| Formula | Space group | System | Method | Remark | Result |
|---|---|---|---|---|---|
| cadmium bromide (CdBr2) | - | two-dimensional structure | DFT (PBEsol) | - | electron affinity 3.9 eV |
| Cd3Mg3SSe5 | P3m1 | - | DFT (PBE) | - | elastic Debye temperature 213.1 K |
| YLuO3 | R32 | -2% (11-20) biaxial strain | DFT (PBE) | doubtful | hole mass (harmonic mean over directions) 1.937 m_e |
| Cd7S2Se5 | Immm | ordered Immm structure with 48% unlike-atom pairs | DFT (PBE) | - | formation energy -0.5 eV per atom |
| Ta2NbMoC4 | R3m | - | DFT-LDA | - | calculated band gap 0.0 eV |
| hafnium titanate (HfTiO4) | Pmmm | -0.75% [010] uniaxial strain | r2SCAN meta-GGA | - | longest distance from O to its first shell of neighbours 2.070 Å; mean transverse strain 0.103 % |
| Pb2TiSnO6 | P4/mmm | - | HSE06 hybrid DFT | - | calculated band gap 3.1 eV |
| LuZr | Cm | -1.6% [010] uniaxial strain | DFT (PBEsol) | - | longest distance from Zr to its first shell of neighbours 3.372 Å; mean transverse strain 0.354 % |